Calculated properties

## Rh(CH2CHCH2)(CO)2* ⟶ Rh(CH2CCH2)(CO)2* + H* on a 20.2 nm⁻² Rh-precovered, Si-terminated RhSi(011) surface (MnP type, b < a < c), 1.58 nm² cell
harmonic transition-state theory on optB88-vdW//rev-vdW-DF2 results
remark: the same calculation in rev-vdW-DF2 missed its lab check on clean surfaces' barriers; the surface itself rearranges; may be too fast, as any rise to the separated fragments isn't counted
log10 of the reaction probability per collision from the gas (300 °C): 0.0

## (CH3)2NNH2* → N(CH3)2* + NH2* on CH3-precovered Ru(0001) (5.9 CH3/nm²), 1.02 nm² cell
harmonic transition-state theory on r2SCAN+rVV10//rev-vdW-DF2 results
remark: the same calculation in rev-vdW-DF2 missed its lab check on clean surfaces' barriers; any barrier to entering the layer is left out; may be too fast, as any rise to the separated fragments isn't counted
log10 of the reaction probability per collision from the gas (300 °C, if the layer doesn't block it): -1.1

## reaction Rh(Me-amd)(CO)2* → Rh(Me-amd)(CO)* + CO* on Rh(111) precovered with 10.2 H per nm², 1.57 nm² cell, Me-amd: N,N'-dimethylacetamidinate
harmonic transition-state theory on optB88-vdW//rev-vdW-DF2 results
remark: the same calculation in rev-vdW-DF2 missed its lab check on clean surfaces' barriers; may be too fast, as any rise to the separated fragments isn't counted
log10 of the reaction probability per collision from the gas (300 °C, if the layer doesn't block it): 0.0

## reaction MoH2(EtCp)2* → MoH2(cyclo[C(CH2CH2)CHCHCHCH])(EtCp)* + H* on Mo(110) precovered with 9.1 CO per nm², 1.75 nm² cell
harmonic transition-state theory on RPBE//rev-vdW-DF2 results
remark: the barrier may be far too high, as the path may not begin at the reactant's lowest pose; may be too fast, as any rise to the separated fragments isn't counted
log10 of the reaction probability per collision from the gas (300 °C, if the layer doesn't block it): -45.8